First-principles data

Compound	Symmetry	System	Method	⁶⁹Ga quadrupole coupling constant [MHz]	Local spin population from Voronoi analysis [electrons]
wurtzite GaN	P63mc, No. 186	Be on the Ga site (Be_Ga), charge 0, spin 1/2, about C3v symmetry, nucleus: Ga with 4 N at 1.95 to 1.97 Å, 5.13 Å from the atom with the most spin, mean of 3 alike	PBEsol on HSE06 geometries	2.72	0.002
beta-Ga2O3	-	Be–Ca defect pair (Be_Ga–Ca_Ga), charge -1, spin 1/2, on the Ga site with 4 O at a mean 1.84 Å and the Ga site with 6 O at a mean 2.00 Å, about C1 symmetry, nucleus: Ga with 4 O at 1.84 to 1.87 Å, 2.92 Å from the atom with the most spin	PBEsol on HSE06 geometries	20.2	-0.002